{"formula": "ordered Sr0.5Ca0.5AlSiO4F", "sg": "C2", "xc": "DFT-LDA", "remark": "doubtful: it includes the strain energy of another functional's geometry", "enthalpy of mixing ΔH_mix from the C2/c end members CaAlSiO4F and SrAlSiO4F [meV/atom]": 0.707}